First-principles data

## CrCaSiO₅ (C2/c)
r2SCAN+U results
mass density: 3.77 g/cm³